Simulation summary

crystal, symmetry, system, method, result, experiment
titanium indium fluoride TiInF6, R-3m, -, HISS, largest local magnetic moment (spin contribution) 0.516 μ_B, -
dipotassium ferrate, Cmcm, -, mBJ, largest local magnetic moment (spin contribution) 0.936 μ_B, -
Cu2NiO2, C2/c, spins 90° spiral, LDA+U, largest local magnetic moment (spin contribution) 1.517 μ_B; energy relative to the FM-initialized state 2.771 meV per Ni atom, -
CsScMnI6, P312, -, DFT (PBEsol), "largest local magnetic moment (spin contribution) 4.311 μ_B; magnetocrystalline anisotropy energy (MAE, easy axis positive) 0.006 meV atom⁻¹; volumetric magnetocrystalline anisotropy Kmc (positive for easy axis, negative for easy plane) 0.021 MJ/m³; local orbital moment on the most magnetic species 0.029 μ_B", -
C14H24N2NiO15P4, C2/c, +2% biaxial strain in the (001) plane, SCAN+rVV10, largest local magnetic moment (spin contribution) 1.683 μ_B, -
cubic potassium manganese trichloride, -, -, DD-r2SCANH, largest local magnetic moment (spin contribution) 4.585 μ_B, "KMnCl3 (orthorhombic, Pnma): ordered moment 3.78 μB (for Mn, 1.4 K)"
FeIn2S4, I-4, -1.5% biaxial strain in the (110) plane, DFT (r2SCAN), largest local magnetic moment (spin contribution) 3.407 μ_B; energy relative to the unstrained structure 2.906 meV atom⁻¹; average in-plane stress (tensile positive) -1.205 GPa, -
BaVAs2O8, C2/m, -0.5% biaxial strain in the (001) plane, hybrid DFT (HSE06), largest local magnetic moment (spin contribution) 0.984 μ_B, -
scheelite neodymium orthoniobate, -, -, hybrid DFT (HSE06), largest local magnetic moment (spin contribution) 2.820 μ_B, -
cesium rubidium manganese oxide CsRb2MnO4, I-42m, at 0.5 GPa, DFT (PBEsol), largest local magnetic moment (spin contribution) 1.392 μ_B, -
lithium zinc nickel fluoride Li2ZnNiF7, Ima2, -, DFT (r2SCAN), largest local magnetic moment (spin contribution) 2.200 μ_B, -
GdCdAsO, P4/nmm, "-2.4% biaxial strain in the (001) plane, other dimensions held", HLE17, largest local magnetic moment (spin contribution) 6.585 μ_B, -